Computed values

Si(100)-(2×1), with one Br on each dimer atom, etch step (*Si)2SiBr2 + H2O(g) → (*Si)SiBr2(OH) + *SiH (H2O breaking the Si-Si back bond; once the site has reacted with 1 Br2), 1.18 nm² cell by r2SCAN+rVV10 (remark: includes the strain of a crowded layer; one ligand starts as a bridge to another atom; other bonds change too) -> change in outward dipole moment per cell from the initial surface to the adsorbed products 0.02 e Å
chlorine-passivated Si0.5Ge0.5(100)-2×1 surface with a single Cl bonded to every dimer atom, etch step (*Ge)GeCl3 + *Si-Cl → *Ge-*Si + GeCl4(g), where the two that stay were already bonded before the step (GeCl4 leaving, with a neighbour's Cl; once the site has reacted with 2 HCl), before its 2.49 Å bond breaks, the reacting Ge has bonded neighbors Cl at 2.15, 2.15, 2.16 Å and Ge at 2.49 Å, simulation cell area 1.22 nm² by r2SCAN+rVV10 (remark: includes the strain of a crowded layer; may include the relief of strain in an etched pit; one random arrangement of the alloy) -> change in outward dipole moment per cell after the reaction step and removal of any gaseous product, relative to the surface before the step 0.17 e Å